Calculated properties

## MoSi2 (molybdenum disilicide) (I4/mmm), vacancy-mediated migration of Pd, on Si's site, paired with a vacancy of Si
r2SCAN results
Bader charge of Pd in the lowest-energy configuration: -0.49 e
Pd magnetic moment in the lowest-energy configuration: 0 μB
relaxation volume in the lowest-energy state: 1.6 Å^3
shortest Pd-Mo distance in the lowest-energy state: 2.53 Å
shortest Pd-Si distance in the lowest-energy state: 2.56 Å

## amorphous Ga-Zn oxide (Ga:Zn = 1:1), Ga atom (bonded to 4 O; 2.22 Å from the defect) at an O vacancy (charge +2; the missing O was bonded to 3 Ga; nearest metals Ga at 1.8 Å, Ga at 2.2 Å, Ga at 2.5 Å, Zn at 2.9 Å and Zn at 3.8 Å)
HSE06 on r2SCAN geometries results
remark: such values missed their lab check; a learned potential made the glass; includes a lasting rearrangement of the glass
⁷¹Ga NMR quadrupolar coupling parameter C_Q: 32.0 MHz

## 2H-tungsten diselenide (P63/mmc), Se-site vacancy, net spin 0 μB at charge 0 and 1 μB at charge -1
HSE06 results
trap level E_t − E_v (0/1−): 1.13 eV
trap depth E_c − E_t (0/1−): 0.31 eV

## SiH2-Si + H2SO5 reaction (aqueous Si-Si oxidation, Si(100) modeled as an edge of the H-terminated Si10 cage), 3 further explicit waters, etchant at 1 mol/L, its parts already together, one-step oxidation
LC-ωPBE-D3(BJ)/SMD//B3LYP-D4 results
remark: this method missed its lab check
ΔG(separated reactants → reactant complex) at 25 °C: 30.4 kJ/mol
free-energy barrier relative to infinitely separated reactants, 2 Si-O bonds form, Si-Si breaks, O-O breaks, 2 H transfers, 25 °C: 160.5 kJ/mol
Gibbs free energy change from the separated reactants to the product complex at 25 °C: -438.4 kJ/mol

## Li atom occupying an Zr site in amorphous ZrB2, mean over sites
PBEsol on r2SCAN geometries results
remark: not checked against measurements; a learned potential made the glass; sites were chosen for an easy hop of the host's atom
impurity–vacancy binding energy with a neighboring V_Zr (positive values mean attraction): 0.09 eV
migration energy for exchange with a neighbouring Zr vacancy: 0.32 eV
vacancy-mechanism activation energy referenced to Zr self-diffusion, ΔE_m − E_b with E_b positive for attraction: -1.17 eV

## initially bare Cu(110), then modified (added S: 16.7 per nm²), recoil ejection of S from the surface, kick along the outward normal to the S atom, which has 4 S-Cu bonds to the surface and is outermost, 0.72 nm² cell at 0 K, one trajectory after a recoil of 5.734 eV
r2SCAN molecular dynamics results
local magnetic moment in the atomic spheres of the S at 129.6 fs: 0.98 μB

## amorphous oxide with a metal composition of In:Ga:Zn = 1:2:1, Zn atom (bonded to 3 O; to 4 O without the defect; 2.65 Å from the defect) at an O vacancy (charge +2; the missing O was bonded to 1 In, 1 Ga and 2 Zn; nearest metals Ga at 2.5 Å, In at 2.6 Å, Zn at 2.6 Å, Zn at 3.4 Å and Ga at 3.5 Å)
HSE06 on r2SCAN geometries results
remark: such values missed their lab check; a learned potential made the glass
electric quadrupole interaction constant C_Q(⁶⁷Zn): 52.1 MHz

## alpha-gallia (R-3c), Zn in an interstitial position, charge +2, no free-carrier scattering, 1e20 defects/cm³, averaged over directions
r2SCAN + T-matrix and Boltzmann transport results
remark: this method missed its lab check on dopants that give free carriers; the defect's scattering is probably a little low
lattice thermal conductivity κ_L at room temperature with the defect modeled as a massless force-constant perturbation: 13.1 W/m·K

## polar orthorhombic (Pca21) HfO2 with Lu on 6.25% of the cation sites and compensating vacancies on 1.56% of the O sites, (111) film at 0% biaxial strain, one quasi-random Hf30Lu2O63 cell
PBEsol results
remark: not checked against measurements
a: 5.232 Å
cell parameter b: 5.028 Å
unit-cell dimension along the c axis: 5.073 Å

## amorphous In-Ga-Zn oxide (In:Ga:Zn = 3:2:1), Ga atom (bonded to 4 O; 3.14 Å from the defect) at an O vacancy holding one H (charge -1; as H on metal; the missing O was bonded to 2 In, 1 Ga and 1 Zn; nearest metals Ga at 1.6 Å, In at 2.1 Å, In at 2.2 Å, Zn at 2.9 Å and Zn at 3.0 Å)
LAK on r2SCAN geometries results
remark: such values missed their lab check; a learned potential made the glass; it may ionize in a larger cell; metals trap two of the electrons, and in HSE06 such forms are almost never as stable as charge +1
⁷¹Ga NMR quadrupolar coupling parameter C_Q: 15.2 MHz

## β-silicon nitride, N-site O neighboring a N-site vacancy, on the N site with 3 Si neighbours at a mean 1.73 Å and the N site with 3 Si neighbours at a mean 1.74 Å, net spin 0 μB at charge +2 and 1 μB at charge +1, in a metastable form at charge +1
HSE06 results
remark: one charge is never the lowest (negative U); the pair isn't bound at some charges; such values missed their lab check
0 K emission peak width (FWHM) for capture of a CBM electron by the +2 charge state: 0.55 eV
emission linewidth at 0 K for hole capture by the +1 charge state: 0.55 eV

## monoclinic ZrO2 (P21/c), Au on Zr's site, charge +1, atom: O with 1 Au at 1.98 Å and 2 Zr at 2.12 to 2.15 Å, 2.0 Å from the defect
PBEsol ΔSCF on r2SCAN geometries results
remark: such values missed their lab check; less sure, as charge may have moved towards the hole
O 1s core-level shift relative to the same site in the perfect crystal: 0.93 eV
O 1s core-level binding energy shift relative to the average over O sites in the perfect crystal: 0.71 eV

## bare CoO(100), reaction Co* + CH3COOH(g) → Co(CH3COO)* + H* (on O) at a top Co atom (originally bonded to 5 O), 1.42 nm² cell
HSE06-D3(BJ)//r2SCAN+rVV10 results
remark: not checked against measurements
ligand-uptake reaction energy: -1.46 eV

## IrSi (iridium monosilicide) (Pnma), Ir-site Nb, rich limits set by the pure elements or spontaneous vacancies, ignoring other compounds
optB86b-vdW on r2SCAN geometries results
remark: not checked against measurements
Nb impurity formation energy in the Ir-rich limit, referenced to bulk Nb: 0.72 eV
Nb impurity formation energy in the Si-rich limit, referenced to bulk Nb: -0.58 eV

## gaseous W(C6H6)(CO)2, name: (benzene)dicarbonyltungsten
G0W0@ωB97X-D3(BJ)//ωB97X-D3(BJ) results
remark: not checked against measurements
binding energy of the occupied level numbered 13 from the HOMO, degenerate sets counted once: 18.1 eV
binding energy of the occupied level numbered 14 from the HOMO, degenerate sets counted once: 20.2 eV
binding energy of the occupied level numbered 15 from the HOMO, degenerate sets counted once: 24.3 eV
binding energy of the occupied level numbered 16 from the HOMO, degenerate sets counted once: 27.0 eV
binding energy of the occupied level numbered 17 from the HOMO, degenerate sets counted once: 33.1 eV

## In-Zn-O in the amorphous phase (In:Zn at. ratio 1:5), In atom (bonded to 5 O; 2.76 Å from the defect) at an O vacancy holding two H (charge +2; as one H on metal and a hydroxyl; the missing O was bonded to 4 Zn; nearest metals Zn at 1.9 Å, Zn at 2.0 Å, Zn at 2.2 Å, Zn at 2.4 Å and Zn at 2.7 Å)
LAK on r2SCAN geometries results
remark: such values missed their lab check, which had only other elements; a learned potential made the glass
¹¹⁵In quadrupolar coupling constant C_Q: 189 MHz